First-principles data

Task: estimate the rev-vdW-DF2 result for Ge at the C position (Ge_C) (next to 3 Si and 1 Ta) in TaTi2SiC4 in No. 156 (1 of 16 replaced).
Answer: N(E) within ~0.4 eV of EF 0.252 states/eV per atom

Q: What does r²SCAN give for a (1 1 0) slab of Sr2MgSn in No. 225 (d_slab = 17.0 Å)?
A: The workfunction is 2.90 eV.

Q: What does HSE06 give for an atomically thin sheet of MoSn4S10 in No. 12 (1-layer-thick film)?
A: The net spin moment is 0.13 Bohr magnetons per atom.

Q: What does HSE06 give for Sn substituting for Ga in In2GaSb3 in C2/m (1 in 4)?
A: The N(E) within ~0.4 eV of EF is 0.308 states/eV per atom.